Compound  Symmetry  Case  Theory  Mean atomic volume [Å^3/atom]
Sc<sub>2</sub>InN<sub>3</sub>  P-3m1  +2% uniaxial deformation along [0001]  CHGNet 0.3.0+D3(BJ) (machine-learned potential)  12
Ge<sub>13</sub>Si  R3m  biaxially strained by +1.5% in the (10-10) plane  SevenNet-l3i5 (machine-learned potential)  24